Computed values

tricarbonyl(2,3-dimethylbutadiene)ruthenium adsorbed on Co(0001), with a full layer of H in fcc hollows, coverage 1.19 per nm², intact by r2SCAN+rVV10 → shortest nonbonded H···Co distance between adsorbate H and surface Co 2.95 Å, largest change in Ru-C bond length on adsorption 0.011 Å